AlN (aluminium nitride), Al-site Hf complexed with Al-site Hf, charge 0, spin 1, about Cs symmetry, nucleus: Al with 4 N at 1.88 to 1.89 Å, 3.27 Å from the atom with the most spin, mean of 2 alike | HSE (remark: the ground state is unsure; the isotropic part lacks core polarization) | isotropic ²⁷Al hyperfine coupling a: 10.4 MHz | axial ²⁷Al hyperfine coupling b (A∥ = a + 2b): 0.76 MHz